DFT results

We ran LAK on r2SCAN geometries on a Zn atom (bonded to 3 O; 3.94 Å from the defect) at an O vacancy (charge +2; the missing O was bonded to 1 In and 3 Zn; nearest metals Zn at 2.0 Å, Zn at 2.2 Å, In at 2.4 Å, Zn at 2.7 Å and Zn at 3.3 Å) in a-InZnO (In:Zn = 1:2) (remark: such values missed their lab check; a learned potential made the glass; includes a lasting rearrangement of the glass) and found that its quadrupole coupling C_Q of ⁶⁷Zn is 50.0 MHz.
We ran PBEsol on Cu_2/α-cristobalite SiO2(101), Cl coverage 4.9 per nm² (most stable structure located, not reacted with the substrate) (remark: the same calculation in r2SCAN+rVV10 missed its lab check) and found that its binding energy per atom against isolated adatoms (positive if bound) is 1.54 eV, its energy to detach one atom as an isolated adatom is 3.09 eV, its energy per atom relative to the bulk metal is 2.37 eV and its binding energy per atom against free atoms (positive if bound) is 1.71 eV.